Within r²SCAN+rVV10, CaIn2N2 (R-3m, #166) is found to have a net spin moment of 0.00 μB/atom.
Sr6CaBi2F10 (I4/mmm, #139) was studied in DFT (r2SCAN), where its volume equals 19.7 Å³/atom.
Within hybrid DFT (HSE06), CaGeTe2 (Pmn21, #31) is found to have a calculated bandgap energy of 1.37 eV.
ordered ScTa0.25Nb0.75O4 (Pmm2, #25) was studied in DFT (r2SCAN) (remark: without LO-TO splitting), where its highest-frequency Γ mode without LO–TO splitting equals 830 cm^-1.
MnFeO3 (C2/m, #12) was studied in r²SCAN+U, where its formation energy equals -1.80 eV per atom.
Within DFT (r2SCAN), the (010) face of CsNbO2F2 (Pc, #7) is found to have an IP of 4.36 eV.
NiSiO3 (R-3, #148) (temperature: 300) was studied in r²SCAN+U, where its r2SCAN+U BTE 4ph share of heat-carrying phonon scattering at T = 300 K equals 3.0 % and its r2SCAN+U BTE phonon MFP at 50% thermal conductivity accumulation at 300 K equals 72.2 nm.
Pt3Al5Ge (P3m1, #156) was studied in isotropic Eliashberg theory in r²SCAN, where its r2SCAN superconducting transition temperature from isotropic Eliashberg theory equals 0.6 K.
The (0001) surface of Mg4HfW2O12 (R-3) was studied in DFT (r2SCAN), where its IP equals 8.24 eV.
Within Boltzmann equation in r²SCAN+rVV10, BiScS3 (P21/m, #11) (temperature: 300) is found to have a κl,avg (300 K, phonon BTE, r2SCAN) of 2.39 W/mK, a lattice thermal conductivity along the least conductive direction at 300 K (dispersion-corrected r2SCAN) of 1.12 W/mK, a κL,max/κL,min (r2SCAN+vdW, 300 K) of 3.4, an average frequency-normalised phonon broadening at 300 K from r2SCAN including dispersion interactions of 2.7 % and a fraction of the phonon thermal conductivity carried by interband tunneling at 300 K (r2SCAN BTE) of 8.82 %.
The (013) face of SiO2 (Immm, #71) was studied in DFT (r2SCAN) (remark: may be polar), where its surface energy equals 1.13 J/m². Experimentally, SiO2 (phase not stated) has a mean surface energy of 0.287 J/m² (surface free energy in vacuo).
Ag2MgGeTe4 (I-4, #82) (temperature: 900, bands: hse06, carriers: electrons, doping: 19) was studied in AMSET without the carriers' screening of phonons (r²SCAN's bands fitted to HSE06's, with spin-orbit coupling), where its polar optical phonon (POP) fraction of intrinsic electron scattering at 900 K equals 81 %, its polar optical phonon scattering rate of electrons in the pure crystal at 900 K equals 78.0 per ps and its Seebeck coefficient calculated with AMSET at 900 K and an electron concentration of 10¹⁹ cm⁻³ equals -375 μV K⁻¹.
RbTiO(NO3)3 (P21, #4) was studied in hybrid DFT (HSE06), where its calculated minimum vertical gap between the valence and conduction bands equals 4.51 eV and its calculated Eg^SOC equals 4.50 eV.
Within DFT (r2SCAN), Ta2Os3IrZn2 (P-4m2, #115) is found to have a formation energy of -0.34 eV per atom.
Within DFT (r2SCAN), MgBeGeSiN4 (Pc, #7) is found to have a bulk modulus K of 193 GPa.
Li2Ti3Pd2AuIn3 (Imm2, #44) was studied in HSEsol, of the electrons alone, at long wavelengths, where its optical birefringence equals 0.074 and its real part of the refractive index equals 4.709.
Within r²SCAN+rVV10, LiMg11HgAu5Al6O24 (P2/m) is found to have a formation energy of -2.55 eV per atom.
BiSb3Te6 (R3m) was studied in r²SCAN+rVV10, where its volume equals 33.6 Å³/atom.
Ba8O7 (Fm-3m, #225) was studied in r²SCAN+rVV10 (remark: the magnetic order is undecided), where its net spin moment equals 0.07 μB/atom.
Within hybrid DFT (HSE06), Ti3TeO8 (P2/c, #13) is found to have a net spin moment of 0.00 μB/atom.
The (111) surface of sulvanite-type Cu3VTe4 (P-43m) was studied in DFT (r2SCAN) (remark: may be polar), where its surface energy equals 0.53 J/m².
KV4O9 (Pc, #7) was studied in r²SCAN+U (remark: the magnetic order is undecided), where its net spin moment equals 0.07 μB/atom.
Within r²SCAN+rVV10, W3TeSe4S (Cm, #8) is found to have a modulus of rigidity of 33 GPa and an E of 81 GPa.
MnAlSi (F222, #22) was studied in r²SCAN+rVV10, where its net spin moment equals 0.00 μB/atom.
Within DFT (r2SCAN), the (012) face of CaMnO3 (Pnma, #62) is found to have a surface energy of 1.58 J/m².
CaIn2O4 (Fd-3m, #227) (gap: HSE06, wavelength: 589, thickness: 500) was studied in an independent-particle absorption spectrum (r²SCAN, shifted to HSE06's gap), where its calculated absorption onset relative to the band gap equals 0.79 eV, its optical constant n at 589 nm equals 1.92 and its refractive-index anisotropy at 589 nm equals 0.000.
Within DFT (r2SCAN), Be2ScSbO6 (R-3, #148) is found to have a net spin moment of 0.00 μB/atom.
Within the Boltzmann equation for a metal (r²SCAN, scaled by Ziman's formula, with PBEsol's spin-orbit correction), Ti3W4C7 (R-3m, #166) (spin-orbit: if heavy) is found to have a r2SCAN Ziman electron-phonon resistivity at 77 K, SOC-corrected where applicable of 2.39 micro-ohm cm.
LiAu2Tl (Cmcm, #63) was studied in DFT (r2SCAN), where its density equals 11.78 g/cm³, its E_coh equals 2.86 eV per atom and its D(EF) equals 0.329 per eV per atom.
Within DFT (r2SCAN), CsMgH3 (P63/mmc, #194) (temperature: 300) is found to have a Γ_4ph/Γ_total of heat-carrying phonons at 300 K (r2SCAN, BTE) of 19.0 % and a phonon mean free path at 50% cumulative lattice thermal conductivity at 300 K (BTE, r2SCAN) of 36.1 nm.
Within an optimally tuned hybrid with spin-orbit coupling, SrCN2 (Pnnm, #58) is found to have a calculated bandgap energy of 6.18 eV.
GaGe4As (P3m1, #156) was studied in r²SCAN+rVV10, where its bulk modulus K equals 73 GPa.